{"formula": "trigonal Al3Cu2", "sg": "P-3m1, no. 164", "xc": "PBEsol on rescaled r2SCAN geometries", "bulk density of states at the Fermi energy [states/(eV atom)]": 0.234}
{"formula": "tetragonal ditantalum silicide (Ta2Si)", "sg": "I4/mcm, no. 140", "xc": "RPBE on rescaled r2SCAN geometries", "bulk density of states at the Fermi energy [states/(eV atom)]": 0.529}